| crystal | space group | functional | volume [Å³/atom] |
|---|---|---|---|
| InGaAlSb3 | Cm | r2SCANh+SOC | 31 |
| KYTe2 | R-3m | r2SCAN-L | 35 |
| Tl$_{2}$BiOF$_{5}$ | I4mm | SevenNet-0 (machine-learned potential) | 21 |
| rubidium gold chloride (Rb$_{2}$AuCl) | R$\bar{3}$m | r2SCAN | 39 |